DFT results

Calculations on BF3 (Pm-3m) with r2SCAN meta-GGA yield a bulk modulus of 199 GPa.

With r2SCAN meta-GGA, we obtain for half-Heusler IrTaGe a density of 13.82 g/cm³, an energy above competing phases of -194 meV/atom and a cohesive energy of 6.99 eV/atom.